DFT results

compound & theory & remark & log₁₀ of the forward rate constant k_f (s⁻¹) at 200 °C & log₁₀ of the forward rate constant k_f (s⁻¹) at 300 °C & log₁₀ of the forward rate constant k_f (s⁻¹) at 400 °C & log10(k_rev/s⁻¹) at 300 °C, per site at unit coverages \\
\hline
loss of one H atom from adsorbed C2H5 to the Rh(100) surface, leaving CH3CH* and H* & harmonic transition-state theory on optB88-vdW//rev-vdW-DF2 & the same calculation in rev-vdW-DF2 missed its lab check on barriers & 10.7 & 11.1 & 11.4 & 8.1 \\